First-principles data

Task: estimate the r2SCAN+rVV10 result for Fm$\bar{3}$m Pt(110) on top of Pm$\bar{3}$m TlBr(110) (remark: this method failed a lab check: work of separation).
Answer: work per unit area to separate the interface into two free surfaces 1.50 J m⁻²